DFT results

We ran r2SCAN meta-GGA on a substitutional B impurity at the N site in hexagonal Ba3CrN3 in #176 (1 in 12) and found that its length of lattice vector a is 8.326 Å, its length of lattice vector c is 5.510 Å, its average distance from the impurity site to its closest neighbour is 1.918 Å and its relative change in mean atomic volume is 1.614 %.
We ran DFT (PBEsol) on a substitutional Si impurity at the Al site (14-fold site) in tetragonal NpFe4Al8 in #139 (12.5% Si) and found that its length of lattice vector a is 8.549 Å, its length of lattice vector c is 4.935 Å, its average distance from the impurity site to the 14 nearest atoms is 2.808 Å and its relative change in mean atomic volume is -1.705 %.